Calculated properties

compound & case & theory & remark & AIM charge of He [e] & approximate partial volume of He [Å3] & difference in total cell moment, with added He minus host alone [μ_B] & maximum host-atom displacement d_max (found for silicon) [Å] \\
\hline
an extra He atom in amorphous Ti35Si22N43 & in one cell, at the most stable site, with nearby atoms N 2.47, Ti 2.49, N 2.58, N 2.60, N 2.66, Si 2.69, Si 2.75, N 2.76, N 2.76, Si 2.78, Ti 2.90, Ti 2.97, Ti 3.10, Ti 3.14 Å away & r²SCAN & a learned potential made the glass & -0.06 & 1.7 & -0.09 & 0.07 \\